Calculated properties

Calculations on the GaPdMg (100) surface (space group Pnma, No. 62) (5.8 Å thick film) with DFT-HSE06 yield a WF of 3.61 eV.
Calculations on a neutral Sn vacancy (VSn) in Sn2Zn3MgO8 (space group C2/m, No. 12) (28 atoms per supercell) with HSEsol yield a calculated largest E_g near the Fermi energy of 1.018 eV, a calculated energy separation between the highest filled and lowest empty states of 0.000 eV, a total spin magnetic moment of the cell of 4 μB and a maximum local spin moment of 0.820 μB.